Simulation summary

* the reaction Mo(NH3)Br2* → Mo(NH2)Br2* + H* on Mo/N-terminated β-Mo2N(001): optB88-vdW//rev-vdW-DF2 (remark: the same calculation in rev-vdW-DF2 missed its lab check; the barrier may be too low, as DFT didn't follow the whole path) forward barrier E$_{a}$,fwd, referenced to the adsorbed reactant 1.14 eV
* NH$_{3}$(ads) → NH$_{2}$(ads) + H(ads) on Si-terminated RhSi(011) (MnP type, axes b < a < c): rev-vdW-DF2 (remark: this method missed its lab check) forward barrier E$_{a}$,fwd, referenced to the adsorbed reactant 0.83 eV, TS energy vs. gas-phase reactant -0.34 eV
* breakup of surface-bound C$_{2}$H$_{4}$ into an adsorbed CH$_{2}$CH fragment and one hydrogen adatom on the scandium/silicon-terminated (010) face of ScSi (c the shortest axis, b the longest): r2SCAN+rVV10//rev-vdW-DF2 (remark: the same calculation in rev-vdW-DF2 missed its lab check) forward barrier E$_{a}$,fwd, referenced to the adsorbed reactant 0.98 eV, TS energy vs. gas-phase reactant -0.04 eV
* Ru(CH$_{3}$)(ads) → Ru(CH$_{2}$)(ads) + H(ads) on the Ru(0001) surface: RPBE//rev-vdW-DF2 forward barrier E$_{a}$,fwd, referenced to the adsorbed reactant 0.80 eV
* breakdown of CH$_{2}$CCHCCH already adsorbed on Ni/Si-terminated NiSi(111) into CH$_{2}$CCHC* and CH*: RPBE//rev-vdW-DF2 (remark: the saddle has no imaginary mode on a rigid slab; a much lower path may exist) forward barrier E$_{a}$,fwd, referenced to the adsorbed reactant 2.25 eV, TS energy vs. gas-phase reactant -0.86 eV
* the reaction Ta(N(CH3)2)2(NH2)* → Ta(N(CH3)2)2(NH)* + H* on N-terminated ε-TaN(10-11): r2SCAN+rVV10//rev-vdW-DF2 (remark: the same calculation in rev-vdW-DF2 missed its lab check) forward barrier E$_{a}$,fwd, referenced to the adsorbed reactant 0.81 eV
* reaction Rh(C2H4)2(Cp)* → Rh(C2H4)2* + (Cp)* on Al/Rh-terminated RhAl(110): rev-vdW-DF2 (remark: this method missed its lab check; the saddle is mainly another motion than the bond's breaking) forward barrier E$_{a}$,fwd, referenced to the adsorbed reactant 1.08 eV, TS energy vs. gas-phase reactant 0.30 eV
* dissociation step *Mo(CO)6 → *Mo(CO)5 + *CO on O/Mo(110) with 11.4 O atoms per nm² already on the surface, 1.75 nm² cell: r2SCAN+rVV10//rev-vdW-DF2 (remark: the same calculation in rev-vdW-DF2 missed its lab check on clean surfaces' barriers; the layer rearranges into a higher form than its reference, and a lower one may exist; the layer has a lower arrangement that the search missed) forward barrier E$_{a}$,fwd, referenced to the adsorbed reactant 0.59 eV
* reaction SiH$_{2}$I(a) → SiHI(a) + H(a) on δ-Ni$_{2}$Si(100), Ni termination, b < a < c axis convention: optB88-vdW//rev-vdW-DF2 (remark: the same calculation in rev-vdW-DF2 missed its lab check; a pose with a barely broken bond is lower) forward barrier E$_{a}$,fwd, referenced to the adsorbed reactant 0.42 eV
* elementary step *C$_{6}$H$_{6}$ → *cyclo[CCHCHCHCHCH] + *H on the Ni(111) facet: rev-vdW-DF2 (remark: this method missed its lab check) forward barrier E$_{a}$,fwd, referenced to the adsorbed reactant 1.28 eV, TS energy vs. gas-phase reactant -0.51 eV
* dissociation of adsorbed CH$_{2}$NH into adsorbed CH$_{2}$N and adsorbed H on the Ru/Si-terminated (110) surface of CsCl-type RuSi: r2SCAN+rVV10//rev-vdW-DF2 (remark: the same calculation in rev-vdW-DF2 missed its lab check) forward barrier E$_{a}$,fwd, referenced to the adsorbed reactant 0.83 eV, TS energy vs. gas-phase reactant -0.56 eV
* Al(CH$_{3}$CH(CH$_{2}$)CH$_{3}$)(Cp)* → Al(Cp)* + CH$_{3}$CH(CH$_{2}$)CH$_{3}$* on Al/Co-terminated CoAl(110): rev-vdW-DF2 (remark: this method missed its lab check; the program warned about an electronic state; a much lower path may exist) forward barrier E$_{a}$,fwd, referenced to the adsorbed reactant 1.54 eV
* reaction AlH(iPr-amd)* → Al(iPr-amd)* + H* on Al/Ni-terminated NiAl(110), iPr-amd: N,N'-diisopropylacetamidinate: rev-vdW-DF2 (remark: this method missed its lab check) forward barrier E$_{a}$,fwd, referenced to the adsorbed reactant 0.11 eV
* TiH(CH$_{3}$)Cl$_{2}$* → Ti(CH$_{3}$)Cl$_{2}$* + H* step on the Al-terminated γ-TiAl(110) slab: r2SCAN+rVV10//rev-vdW-DF2 (remark: the same calculation in rev-vdW-DF2 missed its lab check; the slab's lower magnetic state isn't used) forward barrier E$_{a}$,fwd, referenced to the adsorbed reactant 0.53 eV
* splitting of chemisorbed CH$_{3}$CHO into adsorbed CH$_{3}$CO and a hydrogen adatom on Al-terminated RuAl(100): optB88-vdW//rev-vdW-DF2 (remark: the same calculation in rev-vdW-DF2 missed its lab check) forward barrier E$_{a}$,fwd, referenced to the adsorbed reactant 0.70 eV, TS energy vs. gas-phase reactant -1.11 eV
* Rh(C$_{2}$H$_{5}$)(PF$_{3}$)$_{2}$(ads) → Rh(C$_{2}$H$_{4}$)(PF$_{3}$)$_{2}$(ads) + H(ads) on the Rh(111) surface: r2SCAN+rVV10//rev-vdW-DF2 (remark: the same calculation in rev-vdW-DF2 missed its lab check; the slab's lower magnetic state isn't used) forward barrier E$_{a}$,fwd, referenced to the adsorbed reactant 0.58 eV
* bond-breaking step that turns adsorbed CH$_{3}$C(CH)CH$_{2}$ into adsorbed CH$_{3}$C(CH)CH plus hydrogen adatom on Al/Sc-terminated Al$_{3}$Sc(111): r2SCAN+rVV10//rev-vdW-DF2 (remark: the same calculation in rev-vdW-DF2 missed its lab check) forward barrier E$_{a}$,fwd, referenced to the adsorbed reactant 0.48 eV
* decomposition of adsorbed CNH to adsorbed NH and adsorbed atomic carbon on Si-terminated Mo$_{5}$Si$_{3}$(110): RPBE//rev-vdW-DF2 forward barrier E$_{a}$,fwd, referenced to the adsorbed reactant 1.58 eV
* splitting of chemisorbed C$_{2}$H$_{5}$ into adsorbed CH$_{3}$CH and a hydrogen adatom on Al-terminated Al$_{3}$Ta(110): rev-vdW-DF2 (remark: this method missed its lab check) forward barrier E$_{a}$,fwd, referenced to the adsorbed reactant 1.56 eV
* SiHF* → SiF* + H* on C49 TiSi$_{2}$(021) (Si-terminated, a < c < b setting): r2SCAN+rVV10//rev-vdW-DF2 (remark: the same calculation in rev-vdW-DF2 missed its lab check) forward barrier E$_{a}$,fwd, referenced to the adsorbed reactant 0.34 eV
* surface decomposition of C$_{2}$H$_{4}$* to CH$_{2}$CH* + H* on the Si termination of tetragonal-phase WSi$_{2}$(112): optB88-vdW//rev-vdW-DF2 (remark: the same calculation in rev-vdW-DF2 missed its lab check) forward barrier E$_{a}$,fwd, referenced to the adsorbed reactant 1.23 eV, TS energy vs. gas-phase reactant -0.14 eV
* H dissociation step SiH$_{3}$OC(CH$_{3}$)(CHC(CH$_{3}$)(O))(ad) → SiH$_{2}$OC(CH$_{3}$)(CHC(CH$_{3}$)(O))(ad) + H(ad) on the Si-terminated IrSi(011) slab (bulk cell with b < a < c): optB88-vdW//rev-vdW-DF2 (remark: the same calculation in rev-vdW-DF2 missed its lab check; a lower, chelated state may have been missed; the saddle has no imaginary mode on a rigid slab; it probably has a faster way to split; the saddle is mainly another motion than the bond's breaking) forward barrier E$_{a}$,fwd, referenced to the adsorbed reactant 0.02 eV
* surface decomposition of SiCl$_{2}$I$_{2}$* to SiClI$_{2}$* + Cl* on the Si termination of tetragonal-phase MoSi$_{2}$(112): optB88-vdW//rev-vdW-DF2 (remark: the same calculation in rev-vdW-DF2 missed its lab check; an adsorbate has partly split; the path may rise further; the barrier may be far too high, as the path may not begin at the reactant's lowest pose; only an estimate, as no saddle converged) forward barrier E$_{a}$,fwd, referenced to the adsorbed reactant 0.43 eV
* splitting of chemisorbed MoO$_{2}$Br into adsorbed MoO$_{2}$ and a bromine adatom on Si-terminated Mo$_{3}$Si(110): RPBE//rev-vdW-DF2 forward barrier E$_{a}$,fwd, referenced to the adsorbed reactant 0.60 eV